Formula & System & Method & Remark & ΔE_removal at the most favorable site found, with any ligands drawn from the surface [eV] \\
\hline
initially clean Cu(110) after adsorption of 2.8 F atoms per nm² & removal of one surface atom as CuF(g), 0.72 nm² cell & RPBE//r2SCAN+rVV10 & not checked against measurements; an upper bound & 2.98 \\